First-principles data

With DFT (PBEsol), we obtain for Te on the Ag site in silver dicyanamide [No. 62] (1 out of 8) a lattice parameter a of 16.15 Å, a b-axis length of 3.507 Å, a cell parameter along the c axis of 7.245 Å, a mean dopant-site bond length (CN = 2) of 2.207 Å and a volumetric strain based on volume per atom of 10.52 %. Calculations on N substituting for S (site 2 of 3) in a sheet of Sn5S6Se4 (1 in 12) with hybrid DFT (HSE06) yield a calculated largest eigenvalue gap in the neighborhood of the Fermi level of 1.528 eV, a calculated ε(lowest unoccupied) − ε(highest occupied) of 1.528 eV, a total spin moment ms of the cell of 1 μB and a maximum atom-resolved spin moment of 0.608 μB. Calculations on neutral interstitial C in Ge2SiC [No. 6] (24 atoms per supercell, pure elements as reference) with DFT (r2SCAN) yield an energy of formation of 2.6 eV. Calculations on the neutral La vacancy in La3Y5S8 [No. 166] (32 atoms per supercell, pure elements as reference) with optB86b-vdW (remark: doubtful: it includes the strain energy of another functional's geometry) yield an energy of formation of 2.0 eV. With DFT (r2SCAN), we obtain for Sb on the Sn site in GeSi2C2Sn [No. 186] (1 out of 8) a density of electronic states g(E) within roughly 0.4 eV on either side of the Fermi level of 0.162 states/eV per atom. With vdW-DF-cx, we obtain for Ba2C2Br [C2/c] an E_f of -0.9 eV atom⁻¹. Calculations on the CsKZn2As2 (11-20) surface [No. 164] (10.5 Å thick film) with hybrid DFT (HSE06) yield a calculated E_gap of 1.6 eV. Calculations on CsGdZnTe3 [No. 63] with DFT (r2SCAN) yield a maximum atom-resolved spin moment of 7.045 μB. Calculations on Ca2Pt2Pd2P3 [I-4m2] with DFT (PBEsol) yield an E_f of -1.0 eV atom⁻¹. With hybrid DFT (HSE06), we obtain for the rubidium hexabromotellurate (101) surface [No. 87] (6.2 Å thick film) a mean nearest-neighbour (NN) spacing of 2.896 Å, a slab thickness between the outermost nuclei of 3.156 Å and a closest atom–atom distance of 2.705 Å. Calculations on Ag4Fe2Sn2Se7S [No. 6] with DFT (PBEsol) (remark: not the ground state) yield a crystallographic density Dx of 5.692 g/cm^3, a mean nearest-neighbour (NN) spacing of 2.417 Å, a lattice parameter a of 6.804 Å, a b-axis length of 8.127 Å, a cell parameter along the c axis of 7.203 Å and a β (conventional cell) of 90.27 deg. Calculations on a two-dimensional (2D) nanosheet of InGa2Te3 [No. 8] (number of layers: 2) with PBEsol+D3 yield a harmonic mean of the directional hole effective masses of 0.964 m_0. With HSE03, we obtain for Sr on the Rb site (next to 3 Bi and 6 K) in Rb2K4SbBi [No. 187] (doped with 12.5% strontium) (remark: doubtful) a total spin moment ms of the cell of 0.990 μB. Calculations on the CoCu3Al5 (100) surface [No. 119] (4.0 Å thick film) with DFT (PBEsol) yield an E_surf of 1.1 J/m². Calculations on Sb substituting for Sn in CaSnP2O8 [C2/m] (1 in 4) with hybrid DFT (HSE06) yield a calculated largest eigenvalue gap in the neighborhood of the Fermi level of 2.335 eV, a calculated ε(lowest unoccupied) − ε(highest occupied) of 1.303 eV, a total spin moment ms of the cell of 1 μB and a maximum atom-resolved spin moment of 0.238 μB. Calculations on the neutral Pb vacancy (site 3 of 3) in Pb8S5Se3 [No. 10] (32-atom supercell) with rVV10 yield a calculated largest eigenvalue gap in the neighborhood of the Fermi level of 0.381 eV and a calculated ε(lowest unoccupied) − ε(highest occupied) of 0.000 eV. With DFT-LDA, we obtain for Fe substituting for Ga (4-fold site) in Ga2Al4N3P3 [Cm] (1 in 4) (remark: doubtful: it includes the strain energy of another functional's geometry) an energy of substitution of 1.7 eV. With PET-OMAD-S (machine-learned potential), we obtain for the Mg2RhSi (11-20) surface [No. 194] (10.4 Å thick film) an E_surf of 1.3 J/m². With DFT-LDA, we obtain for Cd on the Ag site in Ca2AgAl7 [No. 115] (1 out of 4) (remark: doubtful: it includes the strain energy of another functional's geometry) an energy of substitution of 0.3 eV. Calculations on the neutral Ge vacancy (site 3 of 6) in SnGe3 [No. 160] (32-atom supercell) with DFT (r2SCAN) yield a mean outward NN displacement Δr around the defect of -0.073 Å and a largest displacement of a host atom of 0.440 Å. With hybrid DFT (HSE06), we obtain for the Sc5FeZn4 (110) surface [No. 123] (6.8 Å thick film) a magnetic moment per atom of 0.0 μB/atom. Calculations on Fe3Co2Pt4Ni [No. 25] with DFT (PBEsol) yield a lowest ω_opt(Γ) (< 0 if imaginary) of 45.45 cm⁻¹. Calculations on the Sr4Sb2N (100) surface [No. 139] (5.0 Å thick film) with DFT (PBEsol) yield a work function φ of 3.4 eV. Calculations on Ag substituting for Mo (site 2 of 3) in Nb2W2Mo3C7 [P3m1] (16.7% Ag) with DFT (PBEsol) yield a density of electronic states g(E) within roughly 0.4 eV on either side of the Fermi level of 0.359 states/eV per atom.